DFT results

Ba3In4O9 in R32, holes by HSE06 + SOC -> thermoelectric power (TEP) at room temperature with doping of 1e+18 per cubic centimetre 765 μV/K, thermoelectric power (TEP) at room temperature with doping of 1e+19 per cubic centimetre 567 μV/K, thermoelectric power (TEP) at room temperature with doping of 1e+20 per cubic centimetre 368 μV/K, thermoelectric power (TEP) at room temperature with doping of 1e+21 per cubic centimetre 168 μV/K